{"compound": "a-TiO₂ with a surface OH coverage of 4.1 per nm²", "system": "HfCl4 adsorbed on a full inhibitor layer of acetylacetone (enol) (bound by Hacac + OH* → C5H7O2* + H2O; 2.0 per nm²), less one molecule per cell,, 1.46 nm² surface unit cell", "method": "transition-state theory on rev-vdW-DF2//r2SCAN+rVV10", "remark": "not checked against measurements; a better pose may have been missed; one patch of a glass that a learned potential made; with estimated vibrations", "Arrhenius activation energy of molecular desorption at 250 °C [eV]": 1.35, "log10 k_des (k_des in s⁻¹) for desorption of the intact molecule at 150 °C": 1.9, "log10 k_des (k_des in s⁻¹) for desorption of the intact molecule at 250 °C": 5.0, "log10 k_des (k_des in s⁻¹) for desorption of the intact molecule at 350 °C": 7.1}
{"compound": "amorphous SiO2 with 4.1 OH per nm²", "system": "Mo(C6H6)2 adsorbed on a full inhibitor layer of bis(dimethylamino)dimethylsilane (bound by SiMe2(NMe2)2 + H* → SiC4H12N* + C2H7N; 2.1 per nm²), 1.45 nm² cell", "method": "transition-state theory on ωB97M-V//r2SCAN+rVV10", "remark": "not checked against measurements; a structure isn't fully relaxed; one patch of a glass that a learned potential made; the slab has a lower form; with estimated vibrations", "Arrhenius activation energy of molecular desorption at 250 °C [eV]": 0.71, "log10 k_des (k_des in s⁻¹) for desorption of the intact molecule at 150 °C": 7.9, "log10 k_des (k_des in s⁻¹) for desorption of the intact molecule at 250 °C": 9.6, "log10 k_des (k_des in s⁻¹) for desorption of the intact molecule at 350 °C": 10.7}
{"compound": "a-HfO₂ with a surface OH coverage of 6.7 per nm²", "system": "(cyclopentadienyl)tris(dimethylamido)hafnium adsorbed on a full inhibitor layer of benzenethiol (bound by PhSH + OH* → C6H5S* + H2O; 4.2 per nm²), less one molecule per cell,, 1.19 nm² surface unit cell", "method": "transition-state theory on optB88-vdW//r2SCAN+rVV10", "remark": "not checked against measurements; one patch of a glass that a learned potential made; with estimated vibrations", "Arrhenius activation energy of molecular desorption at 250 °C [eV]": 1.06, "log10 k_des (k_des in s⁻¹) for desorption of the intact molecule at 150 °C": 6.4, "log10 k_des (k_des in s⁻¹) for desorption of the intact molecule at 250 °C": 8.9, "log10 k_des (k_des in s⁻¹) for desorption of the intact molecule at 350 °C": 10.5}
{"compound": "hydroxylated monoclinic ZrO2(-111), with 4.5 bridging OH per nm²", "system": "bis(ethylcyclopentadienyl)ruthenium adsorbed on a full inhibitor layer of butanal (bound by butanal + H* → C4H9O*; 3.0 per nm²), less one molecule per cell,, 1.33 nm² cell", "method": "transition-state theory on rev-vdW-DF2//r2SCAN+rVV10", "remark": "not checked against measurements; with estimated vibrations", "Arrhenius activation energy of molecular desorption at 250 °C [eV]": 0.83, "log10 k_des (k_des in s⁻¹) for desorption of the intact molecule at 150 °C": 8.3, "log10 k_des (k_des in s⁻¹) for desorption of the intact molecule at 250 °C": 10.2, "log10 k_des (k_des in s⁻¹) for desorption of the intact molecule at 350 °C": 11.5}
{"compound": "clean (100)-oriented TiN surface", "system": "CF3COOH adsorbed, 1.16 nm² surface unit cell", "method": "transition-state theory on rev-vdW-DF2//r2SCAN+rVV10", "remark": "not checked against measurements", "Arrhenius activation energy of molecular desorption at 250 °C [eV]": 1.21, "log10 k_des (k_des in s⁻¹) for desorption of the intact molecule at 150 °C": 3.8, "log10 k_des (k_des in s⁻¹) for desorption of the intact molecule at 250 °C": 6.6, "log10 k_des (k_des in s⁻¹) for desorption of the intact molecule at 350 °C": 8.5, "log10 k_des (k_des in s⁻¹) for desorption of the intact molecule at 450 °C": 9.8}
{"compound": "amorphous Si3N4 with 4.3 NH2 and 4.3 NH per nm²", "system": "RuO4 adsorbed on a full inhibitor layer of acetic acid (bound by AcOH + NH2* → C2H3O2* + NH3; 4.3 per nm²), less one molecule per cell,, 1.16 nm² cell", "method": "transition-state theory on r2SCAN+rVV10", "remark": "not checked against measurements; one patch of a glass that a learned potential made; the slab has a lower form; with estimated vibrations", "Arrhenius activation energy of molecular desorption at 250 °C [eV]": 0.57, "log10(ν_des / s⁻¹) for desorption of the intact molecule at 250 °C": 15.4, "log10 k_des (k_des in s⁻¹) for desorption of the intact molecule at 150 °C": 8.6, "log10 k_des (k_des in s⁻¹) for desorption of the intact molecule at 250 °C": 9.9, "log10 k_des (k_des in s⁻¹) for desorption of the intact molecule at 350 °C": 10.8}
{"compound": "clean W(110) surface", "system": "HfCl4 adsorbed on a full inhibitor layer of bis(dimethylamino)dimethylsilane (bound by SiMe2(NMe2)2 → SiC4H12N* + C2H6N*; 1.3 per nm²), less one molecule per cell,, 1.48 nm² surface unit cell", "method": "transition-state theory on rev-vdW-DF2//r2SCAN+rVV10", "remark": "not checked against measurements; with estimated vibrations", "Arrhenius activation energy of molecular desorption at 250 °C [eV]": 2.52, "log10 k_des (k_des in s⁻¹) for desorption of the intact molecule at 150 °C": -11.7, "log10 k_des (k_des in s⁻¹) for desorption of the intact molecule at 250 °C": -5.9, "log10 k_des (k_des in s⁻¹) for desorption of the intact molecule at 350 °C": -2.1}
{"compound": "bare C54-TiSi2(001)", "system": "MoCl5 adsorbed on a full inhibitor layer of pyridine (bound by pyridine → C5H4N* + H*; 3.8 per nm²), 1.57 nm² cell", "method": "transition-state theory on rev-vdW-DF2//r2SCAN+rVV10", "remark": "not checked against measurements; the slab has a lower form; with estimated vibrations", "Arrhenius activation energy of molecular desorption at 400 °C [eV]": 2.15, "log10 k_des (k_des in s⁻¹) for desorption of the intact molecule at 250 °C": -1.4, "log10 k_des (k_des in s⁻¹) for desorption of the intact molecule at 400 °C": 3.3, "log10 k_des (k_des in s⁻¹) for desorption of the intact molecule at 550 °C": 6.2}
{"compound": "clean Pt(111) surface", "system": "MoCl5 adsorbed, 1.07 nm² surface unit cell", "method": "transition-state theory on optB88-vdW//r2SCAN+rVV10", "remark": "not checked against measurements; includes a change of the surface's moments; its electronic state is in doubt", "Arrhenius activation energy of molecular desorption at 250 °C [eV]": 2.39, "log10 k_des (k_des in s⁻¹) for desorption of the intact molecule at 150 °C": -10.4, "log10 k_des (k_des in s⁻¹) for desorption of the intact molecule at 250 °C": -4.9, "log10 k_des (k_des in s⁻¹) for desorption of the intact molecule at 350 °C": -1.2, "log10 k_des (k_des in s⁻¹) for desorption of the intact molecule at 450 °C": 1.4}
{"compound": "clean Mo(110) surface", "system": "bis(diethylamino)silane adsorbed on a full inhibitor layer of (dimethylamino)trimethylsilane (bound by SiMe3(NMe2) → SiC5H14N* + ½ H2; 2.0 per nm²), less one molecule per cell,, 1.54 nm² surface unit cell", "method": "transition-state theory on optB88-vdW//r2SCAN+rVV10", "remark": "not checked against measurements; with estimated vibrations", "Arrhenius activation energy of molecular desorption at 250 °C [eV]": 3.15, "log10 k_des (k_des in s⁻¹) for desorption of the intact molecule at 150 °C": -17.4, "log10 k_des (k_des in s⁻¹) for desorption of the intact molecule at 250 °C": -10.1, "log10 k_des (k_des in s⁻¹) for desorption of the intact molecule at 350 °C": -5.3}
{"compound": "clean Cu(111) surface", "system": "isopropanol adsorbed, 0.88 nm² surface unit cell", "method": "transition-state theory on optB88-vdW//r2SCAN+rVV10", "remark": "not checked against measurements", "Arrhenius activation energy of molecular desorption at 250 °C [eV]": 0.51, "log10 k_des (k_des in s⁻¹) for desorption of the intact molecule at 150 °C": 10.1, "log10 k_des (k_des in s⁻¹) for desorption of the intact molecule at 250 °C": 11.3, "log10 k_des (k_des in s⁻¹) for desorption of the intact molecule at 350 °C": 12.1, "log10 k_des (k_des in s⁻¹) for desorption of the intact molecule at 450 °C": 12.6}
{"compound": "amorphous Al2O3 with 7.2 OH per nm²", "system": "MoCl5 adsorbed on a full inhibitor layer of HCOOH (bound by HCOOH + OH* → CHO2* + H2O; 4.5 per nm²), less one molecule per cell,, 1.11 nm² cell", "method": "transition-state theory on optB88-vdW//r2SCAN+rVV10", "remark": "not checked against measurements; one patch of a glass that a learned potential made; the slab has a lower form; with estimated vibrations", "Arrhenius activation energy of molecular desorption at 400 °C [eV]": 1.56, "log10 k_des (k_des in s⁻¹) for desorption of the intact molecule at 250 °C": 2.4, "log10 k_des (k_des in s⁻¹) for desorption of the intact molecule at 400 °C": 5.8, "log10 k_des (k_des in s⁻¹) for desorption of the intact molecule at 550 °C": 7.9}
{"compound": "AlN(0001) with 0.75 ML NH₂ + 0.25 ML NH₃ on the surface Al atoms", "system": "tetrakis(ethylmethylamido)hafnium adsorbed, 1.00 nm² surface unit cell", "method": "transition-state theory on HSE06-D3(BJ)//r2SCAN+rVV10", "remark": "not checked against measurements; crowded by its periodic images; the polar slab has an unscreened field", "Arrhenius activation energy of molecular desorption at 250 °C [eV]": 0.93, "log10 k_des (k_des in s⁻¹) for desorption of the intact molecule at 150 °C": 8.7, "log10 k_des (k_des in s⁻¹) for desorption of the intact molecule at 250 °C": 10.9, "log10 k_des (k_des in s⁻¹) for desorption of the intact molecule at 350 °C": 12.3}
{"compound": "clean Ru(0001) surface", "system": "RuO4 adsorbed on a full inhibitor layer of HCOOH (bound by HCOOH → CHO2* + ½ H2; 7.6 per nm²), less one molecule per cell,, 1.57 nm² surface unit cell", "method": "transition-state theory on optB88-vdW//r2SCAN+rVV10", "remark": "not checked against measurements; the inhibitors move aside, over an unknown barrier; with estimated vibrations", "Arrhenius activation energy of molecular desorption at 250 °C [eV]": 2.22, "log10 k_des (k_des in s⁻¹) for desorption of the intact molecule at 150 °C": -8.7, "log10 k_des (k_des in s⁻¹) for desorption of the intact molecule at 250 °C": -3.6, "log10 k_des (k_des in s⁻¹) for desorption of the intact molecule at 350 °C": -0.2}
{"compound": "a-Ta₂O₅ with a surface OH coverage of 4.7 per nm²", "system": "H2O adsorbed on a full inhibitor layer of (dimethylamino)trimethylsilane (bound by SiMe3(NMe2) + H* → SiC3H9* + C2H7N; 3.9 per nm²), 1.27 nm² surface unit cell", "method": "transition-state theory on rev-vdW-DF2//r2SCAN+rVV10", "remark": "r2SCAN+rVV10 missed its lab check on layers' densities and losses; one patch of a glass that a learned potential made; the slab has a lower form", "Arrhenius activation energy of molecular desorption at 250 °C [eV]": 0.55, "log10 k_des (k_des in s⁻¹) for desorption of the intact molecule at 150 °C": 9.9, "log10 k_des (k_des in s⁻¹) for desorption of the intact molecule at 250 °C": 11.1, "log10 k_des (k_des in s⁻¹) for desorption of the intact molecule at 350 °C": 12.0, "log10 k_des (k_des in s⁻¹) for desorption of the intact molecule at 450 °C": 12.6}
{"compound": "Cu₂O(100) with bridging OH at an areal density of 5.6/nm², standing in for copper's native oxide", "system": "bis(ethylcyclopentadienyl)ruthenium adsorbed on a full inhibitor layer of butylphosphonic acid (bound by BuPO3H2 + OH* → PC4H10O3* + H2O; 5.6 per nm²), less one molecule per cell,, 1.43 nm² surface unit cell", "method": "transition-state theory on r2SCAN+rVV10", "remark": "not checked against measurements; the reference layer relaxed to a lower form; with estimated vibrations", "Arrhenius activation energy of molecular desorption at 250 °C [eV]": 0.62, "log10(ν_des / s⁻¹) for desorption of the intact molecule at 250 °C": 18.2, "log10 k_des (k_des in s⁻¹) for desorption of the intact molecule at 150 °C": 10.8, "log10 k_des (k_des in s⁻¹) for desorption of the intact molecule at 250 °C": 12.3}